Simulation summary

the reaction Al(N(CH3)2)2(Me-amd)* → Al(N(CH3)2)(Me-amd)* + N(CH3)2* on Al-terminated Ni2Al3(10-11), Me-amd: N,N'-dimethylacetamidinate
functional: rev-vdW-DF2
remark: the barrier may be far too high, as the path may not begin at the reactant's lowest pose
stretched Al-N bond length in the TS geometry (bond breaking): 3.02 Å
ν‡ (magnitude of the imaginary frequency, fixed slab): 127 cm-1
transition-state net Bader charge of the adsorbate: -1.11 e
zero-point energy correction to the forward activation energy: -0.04 eV

reaction Al(iPr-amd)* → Al* + iPr-amd* on Al/Cu-terminated θ-CuAl2(101), iPr-amd: N,N'-diisopropylacetamidinate
functional: rev-vdW-DF2
remark: the saddle has no imaginary mode on a rigid slab; the surface itself rearranges
stretched Al-N bond length in the TS geometry (bond breaking): 2.78 Å
transition-state net Bader charge of the adsorbate: -0.59 e
zero-point energy correction to the forward activation energy: -0.02 eV